Calculated properties

Formula; Case; Theory; Remark; log10(rate/s⁻¹) per free site from the gas at 1 Torr, 400 °C; log10(rate/s⁻¹) per free site from the gas at 1 Torr, 600 °C; log10(rate/s⁻¹) per free site from the gas at 1 Torr, 800 °C; log10(rate/s⁻¹) per free site from the gas at 1 Torr, 1000 °C; log10 of the rate coefficient in s⁻¹ for crossing the barrier out of the adsorbed state at 400 °C; log10 of the rate coefficient in s⁻¹ for crossing the barrier out of the adsorbed state at 600 °C
Si(001)-(2×1)-H surface with SB steps (rebonded); "reaction Si3H8(g) + H* → Si2H5* + SiH4(g) (exchange with a surface group; the molecule's Si atom gives one of its own H atoms to the leaving group, and takes the surface's) at a surface Si atom that is rebonded to a step, 4.73 nm² simulation cell"; transition-state theory on ωB97M-V//r2SCAN+rVV10; not checked against measurements; -7.8; -5.7; -4.3; -3.3; -0.5; 2.4